Calculated properties

compound	symmetry	functional	bulk modulus [GPa]
lead manganese oxide Pb₉Mn₃O₁₆	P4̄n2, no. 118	r2SCAN+U	64
BeSiB₂O₆	Fdd2, no. 43	r2SCAN meta-GGA	162
sodium chromium oxide Na₅Cr₃O₆	R3̄m, no. 166	r2SCAN meta-GGA	78
Cs₂CdGeSe₄	C2/c, no. 15	r2SCAN+rVV10	23
Sc3RhO6	R-3	r2SCAN meta-GGA	194
LiAlSiS4	I222	r2SCAN meta-GGA	16
CsGeH₃	R3m, no. 160	r2SCAN+rVV10	13
indium aluminum oxide InAlO₃	Pnma, no. 62	r2SCAN meta-GGA	164
MnCrVO6	P-1	r2SCAN+U	95
BaSr₂HgHf₂Zr₂O₁₂	C2, no. 5	r2SCAN meta-GGA	166
monoclinic MoO₂	-	r2SCAN meta-GGA	279
titanium niobium oxide TiNbO₄	I4₁md, no. 109	r2SCAN meta-GGA	228
Cu3SnO4	C2/m	r2SCAN+U	106
half-Heusler TiNiPb	-	r2SCAN meta-GGA	125
Na₄Li₇MgSn₄ intermetallic	P4̄3m, no. 215	r2SCAN meta-GGA	29
lanthanum cobalt iridium boride La₂CoIrB₂	P2₁, no. 4	r2SCAN meta-GGA	110
TiGe₇O₁₆	P2/m, no. 10	r2SCAN meta-GGA	249
magnesium tantalum nitride MgTa₃N₄	P3̄m1, no. 164	r2SCAN meta-GGA	292
Sc₄BeB₃O₂	P6̄m2, no. 187	r2SCAN meta-GGA	172
YSc₂P₂S	Immm, no. 71	DFT (PBEsol)	100
HgZn₂ intermetallic	Cmcm, no. 63	r2SCAN+rVV10	68
LiTaO2	P63/mmc	r2SCAN meta-GGA	176
lanthanum titanium tungsten oxide La₄Ti₂W₇O₂₇	Cmmm, no. 65	r2SCAN meta-GGA	229
ordered Mg₀.₅Zn₀.₅F₂	I4̄m2, no. 119	r2SCAN meta-GGA	83